{"formula": "SrMg8Zn4", "sg": "I4/mmm", "case": "neutral N interstitial, 52-atom cell, from the pure elements", "xc": "HSE06", "remark": "doubtful: it includes the strain energy of another functional's geometry", "formation energy E_f [eV]": -1.18}
{"formula": "Co6Ga5Al", "sg": "Cmmm", "case": "(010) surface, 6.0 Å film", "xc": "PET-OMat-S (machine-learned potential)", "surface energy [J m⁻²]": 1.41}
{"formula": "AuAgK2S2 (010)", "sg": "C2/m, No. 12", "case": "9.5 Å slab", "xc": "HISS", "remark": "doubtful: it includes the strain energy of another functional's geometry", "surface energy [J m⁻²]": 0.18}
{"formula": "Au4SrBa", "sg": "P6/mmm, No. 191", "case": "neutral vacancy on the Au sublattice, 24-atom supercell, referenced to the pure elements", "xc": "r²SCAN+D4", "formation energy E_f [eV]": 1.08}